Simulation summary

Cd2GeI6 (R-3m) by r2SCAN+rVV10 -> 4d orbital population per Cd atom (occupied states) 10, VBM-referenced center of mass of the occupied Cd 4d partial DOS -8.28 eV, 4s orbital population per Ge atom (occupied states) 2.0, VBM-referenced center of mass of the occupied Ge 4s partial DOS -6.44 eV, 4p orbital population per Ge atom (occupied states) 1.9, 5p orbital population per I atom (occupied states) 5.4
CsRbSnTeSe2 (C2/m) by r2SCAN+rVV10 -> 5p orbital population per Sn atom (occupied states) 2.1, 5s orbital population per Te atom (occupied states) 1.8, VBM-referenced center of mass of the occupied Te 5s partial DOS -9.68 eV, 5p orbital population per Te atom (occupied states) 4.8, VBM-referenced center of mass of the occupied Te 5p partial DOS -0.83 eV, 4p orbital population per Se atom (occupied states) 4.8
Ir4PdGa5 (P4/mmm) by r²SCAN -> 4p orbital population per Ga atom (occupied states) 2.1, centre of gravity of the occupied Ga 4p states with respect to the Fermi energy -5.23 eV
Ba2AgZn3Al4 (P-4m2) by r²SCAN -> 3p orbital population per Al atom (occupied states) 2.9, centre of gravity of the occupied Al 3p states with respect to the Fermi energy -2.17 eV
Zr3PdPt2In3 (P-62m) by r²SCAN -> 4d orbital population per Zr atom (occupied states) 2.9, centre of gravity of the occupied Zr 4d states with respect to the Fermi energy -2.66 eV, 4d orbital population per Pd atom (occupied states) 9.2, centre of gravity of the occupied Pd 4d states with respect to the Fermi energy -3.99 eV, 5d orbital population per Pt atom (occupied states) 8.9, centre of gravity of the occupied Pt 5d states with respect to the Fermi energy -4.10 eV
CsAg2CeF8 (I422) by r²SCAN -> 4f orbital population per Ce atom (occupied states) 0.8, centre of gravity of the occupied Ce 4f states with respect to the Fermi energy -2.96 eV, 2p orbital population per F atom (occupied states) 5.6, centre of gravity of the occupied F 2p states with respect to the Fermi energy -3.62 eV
Y2ScCuAl3Ge2 (Amm2) by r²SCAN -> 3p orbital population per Al atom (occupied states) 2.3, centre of gravity of the occupied Al 3p states with respect to the Fermi energy -3.54 eV, 4s orbital population per Ge atom (occupied states) 1.3, centre of gravity of the occupied Ge 4s states with respect to the Fermi energy -9.10 eV, 4p orbital population per Ge atom (occupied states) 3.1, centre of gravity of the occupied Ge 4p states with respect to the Fermi energy -3.05 eV
SrGa2Sb2 (R-3m) by r2SCAN+rVV10 -> 4s orbital population per Ga atom (occupied states) 1.1, centre of gravity of the occupied Ga 4s states with respect to the Fermi energy -7.37 eV, 4p orbital population per Ga atom (occupied states) 2.0, 5s orbital population per Sb atom (occupied states) 1.5, centre of gravity of the occupied Sb 5s states with respect to the Fermi energy -10.03 eV, 5p orbital population per Sb atom (occupied states) 3.9
C10H12N2O3S (P-1) by r2SCAN+rVV10 -> 2p orbital population per N atom (occupied states) 2.7, VBM-referenced center of mass of the occupied N 2p partial DOS -6.74 eV, 3p orbital population per S atom (occupied states) 3.8, VBM-referenced center of mass of the occupied S 3p partial DOS -3.04 eV
C6H8BKN4 (Cmc2_1) by r2SCAN+rVV10 -> 2p orbital population per N atom (occupied states) 3.4, VBM-referenced center of mass of the occupied N 2p partial DOS -3.69 eV, 1s orbital population per H atom (occupied states) 0.8, VBM-referenced center of mass of the occupied H 1s partial DOS -4.92 eV
MnSn2SbSe5 (Cmc2_1) by r2SCAN+rVV10 -> 3d orbital population per Mn atom (occupied states) 5.3, VBM-referenced center of mass of the occupied Mn 3d partial DOS -3.30 eV, 5s orbital population per Sn atom (occupied states) 1.9, VBM-referenced center of mass of the occupied Sn 5s partial DOS -5.75 eV, 5p orbital population per Sn atom (occupied states) 1.8, 5s orbital population per Sb atom (occupied states) 1.9
YMgRh (P-62m) by r²SCAN -> 4d orbital population per Y atom (occupied states) 2.1, centre of gravity of the occupied Y 4d states with respect to the Fermi energy -2.30 eV, 4d orbital population per Rh atom (occupied states) 8.7, centre of gravity of the occupied Rh 4d states with respect to the Fermi energy -2.36 eV
Ti6C2O2N (C2/m) by r²SCAN -> 2p orbital population per N atom (occupied states) 4.1, centre of gravity of the occupied N 2p states with respect to the Fermi energy -5.68 eV
LaYCu2O2S2 (P4mm) by r²SCAN -> 3d orbital population per Cu atom (occupied states) 9.8, VBM-referenced center of mass of the occupied Cu 3d partial DOS -2.10 eV, 2p orbital population per O atom (occupied states) 4.8, VBM-referenced center of mass of the occupied O 2p partial DOS -3.62 eV, 3p orbital population per S atom (occupied states) 4.9, VBM-referenced center of mass of the occupied S 3p partial DOS -3.86 eV
C9H14O4S (P-1) by r2SCAN+rVV10 -> 3p orbital population per S atom (occupied states) 1.3, VBM-referenced center of mass of the occupied S 3p partial DOS -7.10 eV
La2ZrIrP2O2 (P-4m2) by r²SCAN -> 5d orbital population per Ir atom (occupied states) 8.0, centre of gravity of the occupied Ir 5d states with respect to the Fermi energy -2.98 eV, 3p orbital population per P atom (occupied states) 3.7, centre of gravity of the occupied P 3p states with respect to the Fermi energy -3.56 eV, 2p orbital population per O atom (occupied states) 4.7, centre of gravity of the occupied O 2p states with respect to the Fermi energy -4.01 eV
Sr4Tl3Pb (I4/mmm) by r²SCAN -> 6p orbital population per Pb atom (occupied states) 3.5, centre of gravity of the occupied Pb 6p states with respect to the Fermi energy -1.58 eV
RbGdSiS4 (Pnma) by r2SCAN+rVV10 -> 4p orbital population per Rb atom (occupied states) 6.0, VBM-referenced center of mass of the occupied Rb 4p partial DOS -10.03 eV, 5d orbital population per Gd atom (occupied states) 1.7, 4f orbital population per Gd atom (occupied states) 7.1, VBM-referenced center of mass of the occupied Gd 4f partial DOS -4.29 eV, 3p orbital population per Si atom (occupied states) 2.2
LaCoAg (Pmma) by r²SCAN -> 4d orbital population per Ag atom (occupied states) 9.8, centre of gravity of the occupied Ag 4d states with respect to the Fermi energy -5.20 eV
Ca2PbI6 (R-3m) by r2SCAN+rVV10 -> 6s orbital population per Pb atom (occupied states) 2.0, VBM-referenced center of mass of the occupied Pb 6s partial DOS -6.75 eV, 6p orbital population per Pb atom (occupied states) 1.6, 5p orbital population per I atom (occupied states) 5.5, VBM-referenced center of mass of the occupied I 5p partial DOS -1.57 eV
Cs2KLaF6 (P21/c) by r²SCAN -> 4f orbital population per La atom (occupied states) 0.2, VBM-referenced center of mass of the occupied La 4f partial DOS -0.43 eV, 2p orbital population per F atom (occupied states) 5.7, VBM-referenced center of mass of the occupied F 2p partial DOS -0.60 eV
Sc2FeRu2Rh3B2 (Pbam) by r²SCAN -> 4d orbital population per Rh atom (occupied states) 8.2, centre of gravity of the occupied Rh 4d states with respect to the Fermi energy -3.16 eV, 2p orbital population per B atom (occupied states) 2.5, centre of gravity of the occupied B 2p states with respect to the Fermi energy -4.24 eV
Ni2FeGa (Fm-3m) by r²SCAN -> 3d orbital population per Ni atom (occupied states) 8.9, centre of gravity of the occupied Ni 3d states with respect to the Fermi energy -2.27 eV, 3d orbital population per Fe atom (occupied states) 6.6, centre of gravity of the occupied Fe 3d states with respect to the Fermi energy -3.55 eV, 4s orbital population per Ga atom (occupied states) 1.3, centre of gravity of the occupied Ga 4s states with respect to the Fermi energy -7.88 eV
Y5Ag2Sb (I4/mcm) by r²SCAN -> 4d orbital population per Y atom (occupied states) 2.1, centre of gravity of the occupied Y 4d states with respect to the Fermi energy -1.52 eV, 4d orbital population per Ag atom (occupied states) 9.7, centre of gravity of the occupied Ag 4d states with respect to the Fermi energy -5.32 eV, 5s orbital population per Sb atom (occupied states) 1.5, centre of gravity of the occupied Sb 5s states with respect to the Fermi energy -9.80 eV
Li6CuF12 (R-3) by r²SCAN -> 3d orbital population per Cu atom (occupied states) 8.5, centre of gravity of the occupied Cu 3d states with respect to the Fermi energy -5.26 eV, 2p orbital population per F atom (occupied states) 5.6, centre of gravity of the occupied F 2p states with respect to the Fermi energy -1.75 eV
Ba3OSeS (P21/m) by r2SCAN+rVV10 -> 3p orbital population per S atom (occupied states) 5.4, VBM-referenced center of mass of the occupied S 3p partial DOS -1.11 eV
Na2ScGaI6 (R3) by r2SCAN+rVV10 -> 3d orbital population per Sc atom (occupied states) 1.6, 4s orbital population per Ga atom (occupied states) 1.9, VBM-referenced center of mass of the occupied Ga 4s partial DOS -3.33 eV, 4p orbital population per Ga atom (occupied states) 1.1, 5p orbital population per I atom (occupied states) 5.4, VBM-referenced center of mass of the occupied I 5p partial DOS -1.90 eV
Mg6NiSn (P4_2cm) by r²SCAN -> 3d orbital population per Ni atom (occupied states) 9.2, centre of gravity of the occupied Ni 3d states with respect to the Fermi energy -1.86 eV, 5s orbital population per Sn atom (occupied states) 1.7, centre of gravity of the occupied Sn 5s states with respect to the Fermi energy -8.05 eV, 5p orbital population per Sn atom (occupied states) 4.3, centre of gravity of the occupied Sn 5p states with respect to the Fermi energy -3.09 eV
Rb2NaLiS2 (Ibam) by r2SCAN+rVV10 -> 4p orbital population per Rb atom (occupied states) 6.0, VBM-referenced center of mass of the occupied Rb 4p partial DOS -10.68 eV, 3p orbital population per S atom (occupied states) 5.4, VBM-referenced center of mass of the occupied S 3p partial DOS -0.76 eV
Ag5VS4Br2 (Amm2) by r²SCAN -> 4d orbital population per Ag atom (occupied states) 9.8, VBM-referenced center of mass of the occupied Ag 4d partial DOS -3.04 eV, 3d orbital population per V atom (occupied states) 3.7, VBM-referenced center of mass of the occupied V 3d partial DOS -2.58 eV, 3p orbital population per S atom (occupied states) 4.7, VBM-referenced center of mass of the occupied S 3p partial DOS -3.02 eV
CrH2 (I4/mmm) by r²SCAN -> 3d orbital population per Cr atom (occupied states) 5.1, centre of gravity of the occupied Cr 3d states with respect to the Fermi energy -2.65 eV, 1s orbital population per H atom (occupied states) 1.2, centre of gravity of the occupied H 1s states with respect to the Fermi energy -6.91 eV
RbU(BO3)2 (R-3) by r2SCAN+U -> 2p orbital population per B atom (occupied states) 1.0, VBM-referenced center of mass of the occupied B 2p partial DOS -4.72 eV, 2p orbital population per O atom (occupied states) 4.8, VBM-referenced center of mass of the occupied O 2p partial DOS -3.14 eV